formula & space group & case & method & remark & result \\
\hline
gas-phase ligand exchange between Pt(CH$_2$CHCH$_2$)$_2$ and SiCl(CH$_3$)$_3$ to form Pt(CH$_2$CHCH$_2$)Cl and Si(CH$_2$CHCH$_2$)(CH$_3$)$_3$ & - & - & r2SCAN-D4//ωB97X-D3(BJ) & not checked against measurements & ΔH of reaction at 298 K 87.5 kJ/mol \\
hydroxylated anatase TiO2(001), with 4.7 terminal OH per nm² & - & reaction O-H* + AlCl3 → O-AlCl2* + HCl (first ligand exchange), 1.28 nm² cell & transition-state theory on rev-vdW-DF2//r2SCAN+rVV10 & r2SCAN+rVV10 missed its lab check on barriers; this method's largest rise lies between other states & log10(k/s⁻¹) from the adsorbed state at 100 °C 2.6; log10(k/s⁻¹) from the adsorbed state at 200 °C 4.7; log10(k/s⁻¹) from the adsorbed state at 300 °C 6.0; log10(k/s⁻¹) from the adsorbed state at 400 °C 7.0 \\
C & Fd-3m & B-C pair (B$_\text{C}$–C$_\text{i}$), charge 0, spin 1/2, about Cs symmetry, nucleus: C with 3 C at 1.53 to 1.55 Å and 1 B at 1.57 Å, 2.29 Å from the atom with the most spin, mean of 2 alike & r2SCAN on HSE06 geometries & - & ∫(ρ↑ − ρ↓) dV over the atom's Voronoi cell 0.033 electrons \\
a-In-Ga-O (cation ratio In:Ga = 1:5) & - & O atom (bonded to 3 Ga; 2.96 Å from the defect) at an O vacancy (charge +2; the missing O was bonded to 3 Ga; nearest metals Ga at 1.8 Å, Ga at 2.3 Å, Ga at 2.4 Å, Ga at 2.5 Å and In at 3.5 Å) & DFT-r2SCAN & not checked against measurements; a learned potential made the glass; without the cell's charged background, about 0.2 eV higher per unit of positive charge; with the core hole its sign may differ & O 1s XPS binding energy shift (initial-state approximation) referenced to the mean of all O sites in the defect-free film 0.61 eV; O 1s binding energy shift in the initial-state approximation, relative to the same atom without the defect 0.52 eV \\
silicon dangling bond with two N neighbors and one O neighbor, near the interface between Si(001) and Si$_4$O$_5$N$_2$ & - & 1.9 Å into the amorphous Si4O5N2 from interface 1, total charge 0, reaction: Si• + HF → Si-F + H & DFT-HSE06 & one path at one site in one model; the bonds that change differ from those named; may include a change elsewhere in the stack; not checked against measurements & ΔE of reaction, isolated reactants to isolated products -0.73 eV \\
(CH3)2NNH2* → N(CH3)2* + NH2* on PF3-precovered Rh(111) (3.0 PF3/nm²) & - & lateral cell area: 1.01 nm² & rev-vdW-DF2 & this method missed its lab check on clean surfaces' barriers; the layer rearranges into a higher form than its reference, and a lower one may exist; any barrier to entering the layer is left out & transition-state energy relative to the gas-phase reactant -1.32 eV \\
RhSi & Pnma & free-standing 1.28 nm thick (001) film, 16 atomic layers, both faces Si-terminated and cut 0.93 Å above the next Rh layer & PBEsol on rescaled r2SCAN geometries & not checked against measurements & per-atom excess energy E$_{exc}$ vs. bulk (0 K) 0.316 eV atom⁻¹; effective surface energy γ$_{eff}$ at 0 K (excess energy per nominal area) 2.38 J/m2 \\
AsB & F-43m & C substituting for As at the (111) coherent twin boundary, rotational twin, -1 charge state, energy zero at its bulk site on the lower-energy side of the polar interface & HSE06 on r2SCAN geometries (VASP) & not checked against measurements; uncertain by about 0.005 eV from the potential step across the fault & site energy at 1.1 Å from the fault center toward the cation face (hexagonal stacking) 0.098 eV; E$_{site}$ (cubic stacking, 1.7 Å from the fault midplane toward the anion face) 0.030 eV; E$_{site}$ at d = 3.8 Å from the fault center (cation-face side, cubic layer) 0.013 eV \\
substitutional aluminum at the Zr site in the 180° polarization domain wall lying on (100) in Pca2_1 ZrO$_2$ & - & tetragonal mode preserved across the wall, polar layers in registry, charge state -1, defect at (0, 0, 0) in the nonpolar parent cell, one defect per 51 Å² of wall, wall motion with O remaining inside its cation tetrahedron & PBEsol on r2SCAN+rVV10 geometries & not checked against measurements; depends on the cell's width & total barrier to moving the same area of domain wall with no defect present 0.198 eV \\
Al/Ru-terminated RuAl(110) with adsorbed RuHF$_4$ & - & - & optB88-vdW//rev-vdW-DF2 & the same calculation in rev-vdW-DF2 missed its lab check & formation energy referenced to solid Ru and gas-phase HF and H$_2$ -1.49 eV \\
SnF$_4$(001) facet & - & reaction SnH2* + 2 F* → Sn vacancy + SnH2F2(g) at a top Sn atom (originally bonded to 6 F), surface area of 1.65 nm² per cell & rev-vdW-DF2//r2SCAN+rVV10 & not checked against measurements; a state may be metastable & desorption energy of the etching product 3.28 eV \\
amorphous Si2N2O with 1.7 NH2, 3.4 OH and 3.4 NH per nm² & - & surface O atom (bonded to Si, and to W of the adsorbate; 1.1 Å below the adsorbate-free surface's top heavy atom) beside intact adsorbed WF6, coverage 0.85 per nm² & HSE06 ΔSCF on r2SCAN+rVV10 geometries & its lab check passed, but had no case like this; one small patch, and a learned potential made the glass; the surface is metastable, as it has a lower form; a bond of the surface opens & O 1s core ionization energy (relative to the vacuum level of the surface with no adsorbate, calibrated using one experimental peak) 536.65 eV; O 1s binding energy shift relative to the substrate peak 0.33 eV \\
interstitial O atom in the vicinity of the a-HfO$_2$/a-In$_2$O$_3$ interface & - & inside the amorphous HfO$_2$ film, 2.5 Å off interface 1, +2 state bonded to 2 hafnium and 1 oxygen, -2 state bonded to 3 hafnium & DFT-r2SCAN & one site in one model; includes a wider rearrangement of the stack; the defect moves or rebonds away from this site; not converged with the cell's size; its depth differs with its charge; the same calculation in HSE06 missed its lab check & (+2/-2) charge transition level above the VBM of amorphous In$_2$O$_3$ 0.27 eV \\
SiBrCl_ads → SiCl_ads + Br_ads on silicon-terminated Mo$_5$Si$_3$(110) & - & - & rev-vdW-DF2 & not checked against measurements & ΔE$_r$ (each adsorbed species calculated separately) -0.46 eV \\
amorphous In-Ga-Zn oxide (In:Ga:Zn = 1:2:1) & - & O atom (neighbours Ga at 1.82 Å (which has 4 O), Ga at 1.87 Å (4 O), In at 2.27 Å (6 O); 2.66 Å from the defect) at an O vacancy (charge +2; the missing O was bonded to 2 Ga and 1 Zn; nearest metals Ga at 2.5 Å, Zn at 2.7 Å, Ga at 2.7 Å, Ga at 2.9 Å and Ga at 3.1 Å) & LAK with a full core hole on r2SCAN geometries & such values missed their lab check; a learned potential made the glass & O K-edge XAS onset shift vs. the same atom in the defect-free structure -0.36 eV; O K-edge absorption centroid shift relative to the same atom without the defect -0.25 eV \\
an O vacancy with added N near the interface of orthorhombic HfO2(100) on amorphous SiO2 & - & 0.7 Å into the orthorhombic HfO2 from interface 1 & HISS & one site in one model; the defect moves or rebonds away from this site; includes a wider rearrangement of the stack; its depth differs with its charge; the same calculation in HSE06 missed its lab check & (+5/+3) charge transition level above the VBM of orthorhombic HfO$_2$ 2.28 eV \\